Simulation summary

Compound & Space group & Method & Remark & Magnetic moment [μB per atom] \\
\hline
Li2ZrS3 & C2/m, #12 & DFT (r2SCAN) & - & 0.00 \\
ZrAuIn & P-62c, #190 & DFT (r2SCAN) & - & 0.00 \\
CaY2O & R-3m, #166 & DFT (PBEsol) & - & 0.00 \\
YAgO2 & R-3m, #166 & DFT (r2SCAN) & - & 0.00 \\
OsSn & P213, #198 & DFT (r2SCAN) & - & 0.00 \\
MgAl & P4/mmm, #123 & DFT (r2SCAN) & - & 0.00 \\
CrMn3P4 & Pm & DFT (r2SCAN) & - & 0.00 \\
BiInS2 & R-3m, #166 & hybrid DFT (HSE06) & - & 0.00 \\
Pb8Te & R-3m, #166 & DFT (r2SCAN) & - & 0.00 \\
Cu2MgSiS4 & Pmn21 & r2SCAN+rVV10 & - & 0.00 \\
Ti3CN2 & Immm, #71 & DFT (r2SCAN) & - & 0.00 \\
NaCuNi2F7 & C2/c, #15 & r2SCAN+U+rVV10 & the magnetic order is undecided & 0.09 \\
B2 IrAl & Pm-3m & DFT (r2SCAN) & - & 0.00 \\
Ba2MnTe3 & Pnma & DFT (r2SCAN) & - & 0.00 \\
Nb8Mn & I4/mmm, #139 & DFT (r2SCAN) & - & 0.17 \\
Mn5As4 & Cmc21 & DFT (r2SCAN) & - & 0.41 \\
ThNi2Ge2 & I4/mmm & DFT (r2SCAN) & - & 0.00 \\
Ag2GeTeS2 & Imm2, #44 & DFT (r2SCAN) & - & 0.00 \\
La2NiCoO6 & P21/c & hybrid DFT (HSE06) & - & 0.30 \\
Ca3Ni7C2 & R-3m, #166 & DFT (r2SCAN) & - & 0.00 \\
LaCo2Ga5 & Immm & DFT (r2SCAN) & the magnetic order is undecided & 0.00 \\
Th3As2N2 & R-3m, #166 & DFT (r2SCAN) & - & 0.00 \\
spinel tricobalt tetraselenide & Fd-3m, #227 & r2SCAN+rVV10 & the magnetic order is undecided & 0.00 \\
BiCu3Se4 & I-42m, #121 & DFT (r2SCAN) & - & 0.00 \\